Formula  Space group  Case  Functional  Atomic volume [Å³/atom]
ZrCuF6  R-3  -  r²SCAN  14.0
MoReVNbB4  Amm2  +0.5% (100) biaxial strain  GGA-PBEsol  10.1
TiSnPb2O6  P4/mmm  -  rSCAN  12.8
SrPd2AsP3  Imm2  +0.8% biaxial strain in the (010) plane  mBEEF  20.2
IrTiSi  Pnma  under 15 GPa  GGA-PBEsol  13.5
Li9Zn2  C2/m  -  r²SCAN  17.4
Sn2NbS3Te2Se  Cm  -  rVV10  28.0
SnRh2Np2  P4/mbm  -  GGA-PBEsol  19.8
TiZrHf6N2  P4/mmm  ordered, space group P4/mmm, 67% unlike pairs  PET-OMat-S (machine-learned potential)  18.0
Ga3In3PSb5  Pm  -  GGA-PBEsol  30.0
Pt3PdGe4  Pm  -  r2SCAN+rVV10  16.2
ZnAu2GeS4  Pmn2_1  -  r²SCAN  21.8